First-principles data

- potassium fluoride in Fm-3m: GW (G0W0@r²SCAN) calculated smallest valence-to-conduction band separation at the same k-point 10.66 eV, QP renormalization factor Z_VBM 0.80, QP renormalization factor Z_CBM 0.90 [lab value: band gap = 10.7 eV (rocksalt)]
- C15H10F3NO2 in P2_1: HSE06 hybrid DFT calculated smallest valence-to-conduction band separation at the same k-point 3.68 eV, calculated E_g^SOC 3.66 eV